{"compound": "Mg3HgS4", "space_group": "P-43m", "system": "interstitial H", "method": "the study of a defect (r2SCAN, against HSE06's band edges)", "ΔE_f of the defect at midgap under optimal growth conditions for its formation [eV]": 1.04}
{"compound": "SnAg₂Te₂S", "space_group": "Cmc2₁, orthorhombic", "system": "copper interstitial (Cuᵢ)", "method": "the study of a defect (r2SCAN+rVV10, against HSE06's band edges)", "ΔE_f of the defect at midgap under optimal growth conditions for its formation [eV]": 0.74, "interstitial E_f at E_F = E_g/2 (elemental chemical potential) [eV]": 0.37}